Computed values

PNO2F6 (C2/m, monoclinic) (at 2 GPa) was studied in HSE06+D3, where its atomic volume equals 11.2 Å³/atom.

Within mTASK, zinc-blende GaN (F-43m) is found to have a theoretical band gap of 2.59 eV. Measurements on it find a band gap of 3.3 eV (zincblende, 0 K).

Cd2Zn2S3Se (R3m) was studied in DFT-PBEsol (remark: doubtful), where its average electronic part of the relative permittivity equals 6.643 and its orientationally averaged refractive index in the long-wavelength limit equals 2.578.

AuPd2Sn (I-4m2, tetragonal) was studied in mBEEF, where its density of states within about 0.2 eV of the Fermi energy equals 0.396 states/eV per atom and its average Fermi velocity equals 7.699 10⁵ m/s.